Calculated properties

compound  space group  case  functional  remark  binding energy to the dislocation in charge state +1 (positive = attractive) [eV]
SiC  F-43m, #216  Li_i at the C-terminated core of the 90° Shockley partial, Burgers vector 1/6⟨112⟩, line along ⟨110⟩, glide plane (111), core structure: glide set, with the double-period reconstruction, one defect per 12.3 Å of line  r2SCAN  this method missed its lab check in Si  0.88